Calculated properties

Crystal & System & Method & Remark & Result \\
\hline
cubic boron monoarsenide & - & HSE06 & - & As–B distance to the 4 nearest B neighbors 2.06 Å; radial force constant k$_{r}$ between As and each of its 4 nearest B neighbours 8.9 eV/Å² \\
zinc blende boron monophosphide & As interstitial (As$_{i}$), charge state -1 & HSE06 & from a small supercell, whose images affect the defect strongly & shortest As–B interatomic distance 1.94 Å; As–B stretching force constant for the nearest B atom 15.8 eV/Å²; distance between As and its 2nd closest neighboring B atom 1.98 Å; As–B stretching force constant for the 2nd nearest B atom 13.0 eV/Å²; shortest As–P interatomic distance 2.07 Å; As–P stretching force constant for the nearest P atom 23.4 eV/Å² \\